DFT results

Within HSE06, La(Hf)-Sr(Hf) in ferroelectric orthorhombic hafnium(IV) oxide (remark: the host may rearrange around La_Hf–Sr_Hf(0)) is found to have a net spin moment (charge 0) of 1 μB.